r2SCAN+U+rVV10 gives PbMnCl₆ (C2/c, #15) an electron density-of-states effective mass of 1.4 m_e, an electron effective density of states (Nc) at 300 K of 4e+19 cm^-3, a CB1–CB2 separation within the CBM spin channel of 0.04 eV, an energy separation to the opposite-spin conduction band minimum of 1.70 eV, a mh of 3.9 m_e and a density of states effective mass of holes of 3.6 m_e.
r2SCAN+U+rVV10 predicts that Rb₃Mg₂MnCl₉ (P3̄m1, #164) has an electron density-of-states effective mass of 0.73 m_e, an electron effective density of states (Nc) at 300 K of 1.6e+19 cm^-3, a CB1–CB2 separation within the CBM spin channel of 0.02 eV, a mh of 2.3 m_e, a density of states effective mass of holes of 3.8 m_e and an effective valence band density of states (300 K) of 1.9e+20 cm^-3.
r2SCAN meta-GGA gives Na₂BaSi₂O₆ (P2₁, #4) an electron density-of-states effective mass of 0.46 m_e, an electron effective density of states (Nc) at 300 K of 7.9e+18 cm^-3, an energy of the next conduction band above the lowest one of 0.76 eV, a mh of 4.6 m_e, a density of states effective mass of holes of 8.1 m_e and an effective valence band density of states (300 K) of 5.8e+20 cm^-3.
r2SCAN+rVV10 predicts that CsCuS (Cmcm, #63) has an electron density-of-states effective mass of 0.52 m_e, an electron effective density of states (Nc) at 300 K of 9.4e+18 cm^-3, an energy of the next conduction band above the lowest one of 0.41 eV, a mh of 0.70 m_e, a density of states effective mass of holes of 2.3 m_e and an effective valence band density of states (300 K) of 8.8e+19 cm^-3.
r2SCAN meta-GGA gives NaMnPaN₃ (C2/m, #12) an electron density-of-states effective mass of 3.6 m_e, an electron effective density of states (Nc) at 300 K of 1.7e+20 cm^-3, a CB1–CB2 separation within the CBM spin channel of 0.41 eV, a mh of 2.3 m_e, a density of states effective mass of holes of 4.7 m_e and an effective valence band density of states (300 K) of 2.6e+20 cm^-3.
r2SCAN+U predicts that Fe₄Nb₂O₉ (Cc, #9) has an electron density-of-states effective mass of 3.4 m_e, an electron effective density of states (Nc) at 300 K of 1.6e+20 cm^-3, a CB1–CB2 separation within the CBM spin channel of 0.00 eV, an energy separation to the opposite-spin conduction band minimum of 0.05 eV, a mh of 20 m_e and a density of states effective mass of holes of 12 m_e.
r2SCAN+rVV10 predicts that NaMgBr₃ (P6̄c2, #188) has an electron density-of-states effective mass of 0.32 m_e, an electron effective density of states (Nc) at 300 K of 4.5e+18 cm^-3, an energy of the next conduction band above the lowest one of 0.66 eV, a mh of 2.9 m_e, a density of states effective mass of holes of 4.8 m_e and an effective valence band density of states (300 K) of 2.7e+20 cm^-3.
r2SCAN+rVV10 gives CsRbSnS₃ (C2/m, #12) an electron density-of-states effective mass of 0.56 m_e, an electron effective density of states (Nc) at 300 K of 1.1e+19 cm^-3, an energy of the next conduction band above the lowest one of 0.15 eV, a mh of 2.6 m_e, a density of states effective mass of holes of 4.0 m_e and an effective valence band density of states (300 K) of 2e+20 cm^-3.
r2SCAN+rVV10 gives In₂Te₂S (Imm2, #44) an electron density-of-states effective mass of 0.16 m_e, an electron effective density of states (Nc) at 300 K of 1.5e+18 cm^-3, an energy of the next conduction band above the lowest one of 1.50 eV, a mh of 0.66 m_e, a density of states effective mass of holes of 1.4 m_e and an effective valence band density of states (300 K) of 4.2e+19 cm^-3.
r2SCAN+rVV10 gives HgNpCl₃ (P1̄, #2) an electron density-of-states effective mass of 10 m_e, an electron effective density of states (Nc) at 300 K of 8.5e+20 cm^-3, a CB1–CB2 separation within the CBM spin channel of 0.02 eV, a mh of 30 m_e, a density of states effective mass of holes of 11 m_e and an effective valence band density of states (300 K) of 9e+20 cm^-3.
r2SCAN meta-GGA predicts that FrGaH₄ (P4₂/nmc, #137) has an electron density-of-states effective mass of 0.77 m_e, an electron effective density of states (Nc) at 300 K of 1.7e+19 cm^-3, an energy of the next conduction band above the lowest one of 0.13 eV, a mh of 2.8 m_e, a density of states effective mass of holes of 9.2 m_e and an effective valence band density of states (300 K) of 7e+20 cm^-3.
r2SCAN+U predicts that LiCo(CO₃)(PO₄) (P2₁, #4) has an electron density-of-states effective mass of 4.0 m_e, an electron effective density of states (Nc) at 300 K of 2e+20 cm^-3, a CB1–CB2 separation within the CBM spin channel of 0.07 eV, a mh of 5.4 m_e, a density of states effective mass of holes of 8.5 m_e and an effective valence band density of states (300 K) of 6.2e+20 cm^-3.